Task: estimate the r²SCAN result for an H atom (of a hydroxyl; nearest O at 0.991 and 1.68 Å; its O has Ga at 1.86 Å (which has 4 O), Ga at 1.91 Å (5 O)) at interstitial H (charge -1; as a hydroxyl; nearest metals Ga at 2.5 Å, Ga at 2.5 Å, Ga at 2.7 Å, Ga at 3.2 Å and Ga at 3.2 Å) in amorphous Ga2O3 (remark: such values missed their lab check, which had only other elements; a learned potential made the glass; metals trap two of the electrons).
Answer: quadrupole coupling C_Q of ²H 0.211 MHz and field-gradient asymmetry η 0.10

Q: What does r²SCAN give for an O atom (bonded to 2 In and 2 Zn; 2.88 Å from the defect) at an O vacancy with one H 2.6 Å away (charge -1; as H on metal; the missing O was bonded to 2 In and 2 Zn; the metals nearest to the vacant site are In at 1.6 Å, In at 1.9 Å, Zn at 2.6 Å, Zn at 2.7 Å and Zn at 2.9 Å) in amorphous In-Ga-Zn oxide (In:Ga:Zn = 5:1:6) (remark: not checked against measurements; a learned potential made the glass; it may ionize in a larger cell; metals trap two of the electrons, and in HSE06 such forms are almost never as stable as charge +1; without the cell's charged background, about 0.2 eV higher per unit of positive charge; with the core hole its sign may differ)?
A: The initial-state O 1s binding-energy shift (relative to its element's mean in the defect-free film) is 0.31 eV and the initial-state O 1s binding-energy shift (relative to the same atom without the defect) is -0.10 eV.

Q: What does TASK give for an interface-adjacent H interstitial at the coherent In0.5Ga0.5As/InP(001) heterointerface (3.1 Å deep on the In0.5Ga0.5As side of interface 1, q = +1 bonds to 1 As, q = -1 bonds to 1 Ga) (remark: one site in one model; the same calculation in HSE06 missed its lab check)?
A: The effective correlation energy U (charge 0) is -0.81 eV.

Q: What does LAK on r2SCAN geometries give for InSb (F-43m) with Sn on 3.12% of the In sites (4.5×10²⁰ cm⁻³) (periodic array of neutral dopants, at the undoped r2SCAN+rVV10 lattice, no spin-orbit coupling) (remark: not checked against measurements)?
A: The shift of the valence band edge on doping (aligned at the host's cores) is -0.035 eV, the spectral weight kept by the valence band edge is 100 %, the share of the valence band edge on Sn is 0.5 %, the shift of the conduction band edge on doping (aligned at the host's cores) is -0.112 eV, the spectral weight kept by the conduction band edge is 92 % and the share of the conduction band edge on Sn is 3.7 %.

Q: What does PBEsol ΔSCF on r2SCAN+rVV10 geometries give for a Zr atom (bonded to 4 Cl, and to 2 As and Ga of the surface) of intact adsorbed ZrCl4 on bare (110) face of GaAs (adsorbate coverage of 0.74 per nm²) (remark: its lab check passed, but had no case like this; its calibration, in a metal, may not carry over; less sure, as electrons probably drifted into a level that the hole pulls down; less sure for a transition metal in a compound)?
A: The core-level Zr 3d5/2 binding energy (from the vacuum level of the adsorbate-free surface, calibrated to one measured line) is 186.61 eV.

Task: estimate the rev-vdW-DF2 result for an ordered monolayer of the sulfonic acid C6H6O3S (R-SO3H → RSO3* + H*, R = phenyl, H* on a surface anion) on bare MgO(100) (4.55 molecules per nm², 2 per cell) (remark: not checked against measurements).
Answer: reaction energy per molecule (from the uncoated surface and the gas, negative if favourable) -2.10 eV and reaction energy per area (from the uncoated surface and the gas, negative if favourable) -9.5 eV/nm²

Q: What does GGA-PBEsol give for the band of the bend of OH bonded to Si (the higher in wavenumber of 2 such; one mode per cell) at the reacting site after the step O-Hf(C5H5)(OH)2* + H2O → O-Hf(OH)3* + CpH (earlier: HfCp(NMe2)3 binds at O-H and loses NMe2 as HNMe2, then H2O replaces the grafted group's NMe2 with OH, releasing HNMe2 (twice)) on SiO2(101) (α-cristobalite, 4.9 single silanols/nm²) (cell area 1.6 nm²) (remark: not checked against measurements; the product may have lower forms; rough, from few k-points)?
A: The infrared intensity (per cell, summed over both in-plane directions) is 110 km/mol.

Q: What does RPBE//r2SCAN+rVV10 give for the reaction N2H4(g) + C2H5* → N2H3* + C2H6(g) (exchange with a surface group; the molecule's H atom bonds to the surface group's C atom, and the rest of the molecule stays on the surface) at a surface Al atom on AlN(0001) otherwise covered with H (H on three top atoms in four, a neighbouring Al bears H, 1.00 nm² cell) (remark: not checked against measurements; the surface rearranged as it relaxed)?
A: The adsorption energy before reaction (negative if bound) is -1.61 eV, the reaction energy (from the separated reactants to the separated products) is -2.36 eV, the reaction energy (from the separated reactants to the adsorbed products, before desorption) is -2.25 eV and the desorption energy of the gaseous product is -0.12 eV.

Task: estimate the r2SCAN on r2SCAN+rVV10 geometries result for a surface Pt atom (bonded to 2 H and 9 Pt; 0.1 Å above the adsorbate-free surface's top heavy atom; one of 2 alike) beside reacted SiH3(NiPr2) (split into C6H14NSi (on Pt) and 3 × H (on Pt)) on pristine Pt(111) (adsorbate coverage of 0.94 per nm²) (remark: other products may be lower).
Answer: Bader charge of Pt (ground state) -0.02 e and Bader charge of Pt (with the core hole, counting its charge) 0.06 e

Task: estimate the ωB97M-V/SMD//B3LYP-D4 result for TS1 for Si-N cleavage of SiF3-N(CH3)2 (SiCN cluster model) by aqueous F⁻ (3 further explicit waters, etchant at 1 mol/L, associative path; at this point: Si-F forms).
Answer: Si-N Wiberg bond order (bond to the leaving group) 0.84, intrinsic atomic orbital charge on the central Si 2.03 e, intrinsic atomic orbital charge on the leaving N -0.73 e and Si-F Wiberg bond order (forming bond) 0.08

Task: estimate the r2SCAN-D4/SMD//B3LYP-D4 with 12 explicit outer waters result for the reaction of [Hf(OH)2(H2O)6]²⁺ with C6H6O in water to give [Hf(C6H5O)(OH)(H2O)6]²⁺ and H2O (ligand, in any protonation state: phenolate) (remark: not checked against measurements, and ωB97M-V/SMD's mean absolute error on binding constants is 2.5 log units).
Answer: log10 of the equilibrium constant at 25 °C 2.1

Task: estimate the HSE result for the (As(Si) + Cl(C)) complex in 4H-SiC [P63mc] (4H polytype, charge -1, spin 1/2, on the hexagonal site of C and the hexagonal site of Si, about C1 symmetry, nucleus: Cl with 2 Si at 2.12 to 2.40 Å, part of the defect, 2.4 Å from the atom with the most spin) (remark: the isotropic part lacks core polarization; in a test radical the isotropic part was over 25% off the all-electron value).
Answer: principal ³⁵Cl hyperfine value (smallest in size) 15.7 MHz, principal ³⁵Cl hyperfine value (middle in size) 16.2 MHz and principal ³⁵Cl hyperfine value (largest in size) 24.9 MHz

Q: What does DD-r2SCAN give for the (Ge(Zr) + Ti(Zr)) complex in baddeleyite (ZrO2) (global-minimum configuration found for each charge state) (remark: the pair may not be bound; the supercell may bias an open shell's anisotropy; not checked against measurements)?
A: The lowest principal value of the elastic dipole (positive if it expands the crystal) (charge -3, Fermi level at the valence band top) is 4.2 eV, the middle principal value of the elastic dipole (positive if it expands the crystal) (charge -3, Fermi level at the valence band top) is 9.5 eV and the highest principal value of the elastic dipole (positive if it expands the crystal) (charge -3, Fermi level at the valence band top) is 22.0 eV.

Q: What does PBEsol ΔSCF on r2SCAN+rVV10 geometries give for a Ru atom (bonded to 4 O) of intact adsorbed RuO4 on Si(110), with one H on each top Si atom (coverage 0.80 per nm²) (remark: its lab check passed, but had no case like this; its calibration, in a metal, may not carry over; at best metastable, as a reacted form is lower; a bond of the surface opens; less sure, as electrons probably drifted into a level that the hole pulls down; functionals disagree widely; less sure for a transition metal in a compound)?
A: The core-level Ru 3d5/2 binding energy (from the vacuum level of the adsorbate-free surface, calibrated to one measured line) is 288.22 eV.

Task: estimate the HSE result for the Pd(Al) defect in Al7BN8 [Cm] (ordered-alloy cell, site 4b, N coordination number 4, mean interatomic distance to these N atoms 1.90 Å) (remark: less sure for a partly filled d or f shell; the host's gap may be too narrow).
Answer: transition level above valence band (+3/+2) 0.70 eV, transition level below conduction band (+3/+2) 4.35 eV, transition level above valence band (+2/0) 1.28 eV, transition level below conduction band (+2/0) 3.76 eV, transition level above valence band (0/-1) 2.26 eV and transition level below conduction band (0/-1) 2.78 eV

Task: estimate the RPBE//rev-vdW-DF2 result for HI on Ru(0001) with 2.9 TMM nm⁻² preadsorbed (1.02 nm² cell, tmm: trimethylenemethane) (remark: the same calculation in rev-vdW-DF2 missed its lab check on clean surfaces; an adsorbed state may be short-lived; it binds differently on the clean surface).
Answer: change in adsorption energy from the clean surface (positive if weaker) 0.25 eV

Q: What does r2SCAN on HSE06 geometries give for Pd on Ti's site in rutile TiO2 [P42/mnm] (charge +1, spin 1/2, about C1 symmetry, nucleus: O with 3 Ti at 1.92 to 2.05 Å, 2.76 Å from the atom with the most spin, mean of 2 alike) (remark: a lower, rearranged state exists)?
A: The quadrupole coupling eQVzz/h of ¹⁷O is 1.19 MHz and the net spin on the atom (in its Voronoi cell) is 0.027 electrons.

Task: estimate the transition-state theory on PBEsol with r2SCAN+rVV10's prefactor result for the isolated Pd adatom on Cu(111) at an A step (square microfacet) (remark: the same calculation in r2SCAN+rVV10 missed its lab check on barriers).
Answer: rate per path of descending the step by a hop (25 °C) 0.010 s⁻¹, rate per path of descending the step by a hop (100 °C) 7.4 s⁻¹, rate per path of descending the step by a hop (250 °C) 14000 s⁻¹ and rate per path of descending the step by a hop (400 °C) 890000 s⁻¹

Task: estimate the r²SCAN result for a Ga atom (bonded to 4 O; 3.00 Å from the defect) at interstitial H (charge -1; as a hydroxyl; nearest metals Ga at 2.3 Å, Zn at 2.4 Å, Zn at 2.6 Å, Zn at 2.7 Å and Zn at 2.9 Å) in amorphous GaZnO_x (Ga/Zn = 1/1) (remark: not checked against measurements; a learned potential made the glass; metals trap two of the electrons; without the cell's charged background, about 0.2 eV higher per unit of positive charge; with the core hole its sign may differ).
Answer: initial-state Ga 1s binding-energy shift (relative to its element's mean in the defect-free film) -0.16 eV and initial-state Ga 1s binding-energy shift (relative to the same atom without the defect) -0.05 eV

Q: What does r2SCAN with a full core hole give for an O atom (neighbours Ga at 1.82 Å (which has 4 O), Ga at 1.85 Å (4 O), In at 2.16 Å (6 O); 3.89 Å from the defect) at an O vacancy (charge +2; the missing O was bonded to 1 In and 2 Ga; nearest metals Ga at 2.1 Å, Ga at 2.2 Å, In at 2.9 Å, In at 3.3 Å and Ga at 3.4 Å) in amorphous InGaO_x (In/Ga = 1/2) (convolved with a 1 eV broadening function, energies calibrated on the observed peak of ZnO) (remark: not checked against measurements; a learned potential made the glass)?
A: The peak cross-section of the O K-edge absorption (1st of 4 peaks) is 1.25 Mb, the peak cross-section of the O K-edge absorption (2nd of 4 peaks) is 0.84 Mb, the peak cross-section of the O K-edge absorption (3rd of 4 peaks) is 0.80 Mb and the peak cross-section of the O K-edge absorption (4th of 4 peaks) is 0.81 Mb.

Task: estimate the RPBE on r2SCAN geometries result for Fe migration by the vacancy mechanism in Ta2N [P-31m] (on Ta's site, paired with a vacancy of Ta) (remark: not checked against measurements; activation energies built on it missed their lab check).
Answer: migration barrier (within the (001) plane) 3.02 eV, upper bound on the migration barrier (in all three dimensions) 3.32 eV and top of the highest hop in which the guest moves (above the lowest guest-vacancy pair) 1.68 eV

Task: estimate the PBEsol ΔSCF on r2SCAN+rVV10 geometries result for a surface Ti atom (bonded to 8 Si, and to Cl and P of the adsorbate; 0.1 Å above the adsorbate-free surface's top heavy atom) beside reacted PCl3 (split into P (on Si and Ti) and 3 × Cl (on Ti)) on clean (001)-oriented C54 TiSi2 surface (adsorbate coverage of 0.64 per nm²) (remark: its lab check passed, but had no case like this; the thin slab distorts; the surface is metastable, as it has a lower form; its calibration, in a metal, may not carry over; other products may be lower).
Answer: core-level Ti 2p3/2 binding energy (from the Fermi level, calibrated to one measured line) 454.26 eV

Q: What does PBEsol on r2SCAN geometries give for Zr-site Ge in amorphous Zr41Si11N48 (average over sites) (remark: not checked against measurements; a learned potential made the glass; some hops differ from the host atom's; sites were chosen for an easy hop of the host's atom)?
A: The binding energy to a neighbouring Zr vacancy (positive if they attract) is 0.39 eV.

Q: What does PBEsol on HSE06 geometries give for the (Si(Hf) + Ti(Hf)) complex in monoclinic HfO2 (charge +1, spin 1/2, about C1 symmetry, nucleus: Si with 5 O at 1.70 to 1.88 Å, part of the defect, 1.77 Å from the atom with the most spin) (remark: a lower, rearranged state exists; the isotropic part lacks core polarization)?
A: The isotropic ²⁹Si hyperfine coupling a is 15.1 MHz and the axial ²⁹Si hyperfine coupling b (A∥ = a + 2b) is -0.52 MHz.

Q: What does HSE06-D3(BJ)//r2SCAN+rVV10 give for the etch step (*N)SiF3 + HF(g) → *NH + SiF4(g) (HF breaking the last Si-N back bond, with a neighbouring group of the surface as the proton's relay; once the site has reacted with 2 HF) on amorphous Si3N4 with NH2 and NH surface densities of 4.3 and 4.3 nm⁻² (Si site with initial Si-F bond lengths of 1.57, 1.58 and 1.59 Å and Si-N of 1.68 Å, cleavage of the 1.68 Å bond, 1.16 nm² surface cell) (remark: r2SCAN+rVV10 missed its lab check on barriers; a higher saddle may lie on the way; its edge-sharing tetrahedra may be unusually reactive; one patch of a glass that a learned potential made; one site of one small amorphous model; the reference surface relaxed to a lower form; the surface is metastable, as it has a lower form)?
A: The activation barrier (from the adsorbed state) is 0.57 eV, the transition-state energy (relative to the separated reactants) is -0.19 eV, the reverse barrier (from an intermediate) is 0.87 eV and the overall barrier (largest rise from any state to a later one, desorption included) is 0.57 eV.

Q: What does r²SCAN give for the (Zr(La) + O(i)) complex in hexagonal La2O3 (charge +2, at a 6-fold site of O, C1 symmetry, atom: the defect's O, with 1 O, 1 Zr and 3 La as neighbours)?
A: The single-atom (Einstein) wavenumber (stiffest axis, with all other atoms held) is 715 cm-1, the single-atom (Einstein) wavenumber (middle axis, with all other atoms held) is 409 cm-1 and the single-atom (Einstein) wavenumber (softest axis, with all other atoms held) is 161 cm-1.

Task: estimate the r²SCAN result for CdS [F-43m] (in tension along [110], other stresses relaxed).
Answer: lowest phonon frequency (over a small supercell's wavevectors without the translations, negative if imaginary, at 15% tensile strain) 1.19 THz

Q: What does LAK on r2SCAN geometries give for an O atom (bonded to 3 Ga; 3.87 Å from the defect) at interstitial H (charge -1; as a hydroxyl; nearest metals Ga at 2.4 Å, Ga at 2.7 Å, In at 2.8 Å, In at 3.0 Å and Ga at 3.1 Å) in amorphous In-Ga-Zn oxide (In:Ga:Zn = 1:4:1) (remark: such values missed their lab check; a learned potential made the glass; metals trap two of the electrons, and in HSE06 such forms are almost never as stable as charge +1)?
A: The quadrupole coupling C_Q of ¹⁷O is 4.59 MHz.

Task: estimate the r2SCAN+rVV10 result for the reaction Si-O + H2S → Si-SH + H-O of one molecule with one Si-O bond in Si32P4O74 supercell representing PSG with Si/P = 8 (bond with the minimum transition-state energy among those sampled) (remark: barely checked against measurements; the glass is a bond-switching model; probably about 0.2 eV too low, to judge by coupled cluster on molecules).
Answer: activation barrier (from the molecule's lowest state beside the bond) 1.36 eV

Task: estimate the r2SCAN ΔSCF on HSE06 geometries result for a Si atom (bonded to 4 C at 1.86 to 1.91 Å; 3.6 Å from the defect's centre; 3.3 Å into the 4H-SiC from the interface at the Si face (0001) of 4H-SiC) at interstitial H (charge -1; 5.2 Å into the 4H-SiC from the interface at the Si face (0001) of 4H-SiC) in a stack of Al2O3-covered 4H-SiC(0001) (remark: atoms' shifts narrowly missed their lab check; one small model of the interface; the frozen core made Si's shifts 12% too large in test molecules).
Answer: core-level Si 2p binding-energy shift (relative to the same atom without the defect) -0.41 eV

Q: What does r2SCAN on HSE06 geometries give for La on Al's site next to interstitial O in α-Al2O3 [R-3c] (charge +2, spin 1, about C1 symmetry, nucleus: O with 1 O at 1.32 Å, 2 Al at 1.88 to 2.11 Å and 1 La at 2.60 Å, 5.15 Å from the atom with the most spin) (remark: in a test radical the isotropic part was over 25% off the all-electron value)?
A: The isotropic ¹⁷O hyperfine coupling a is -17.7 MHz and the axial ¹⁷O hyperfine coupling b (A∥ = a + 2b) is -24.6 MHz.

Q: What does rev-vdW-DF2 give for Si2H6 adsorbed on the Si-terminated (10-12) face of TaSi2 after preadsorption of 3.9 N(CH3)2 species per nm² (surface cell area 1.53 nm²) (remark: this method missed its lab check on clean surfaces; an adsorbed state may be short-lived; an adsorbate has partly split; it may split as it lands; it binds differently on the clean surface)?
A: The change in adsorption energy from the clean surface (positive if weaker) is 1.07 eV.